H-passivated Si(100)-2×1 surface made up of H–Si–Si–H dimers, band of the rock of CH3 bonded to Si (the highest in wavenumber of 3 such; 3 modes per cell) at the reacting site after the step Si-H* + SiMe3Cl → Si-SiMe3* + HCl, supercell cross-section 1.2 nm² by rev-vdW-DF2 (remark: the product may have lower forms) => intensity-weighted band centre (harmonic) 833 cm⁻¹